At the TASK level, an O vacancy near the interface of HfO2/SiO2 on Si(110) (1.6 Å into the amorphous SiO2 from interface 2, the first interface of SiO2 with HfO2, at a site bonded to 2 Si) (remark: one site in one model; not converged with the cell's size; the same calculation in HSE06 missed its lab check) shows an effective correlation energy U for defect charge q = +1 of -2.75 eV.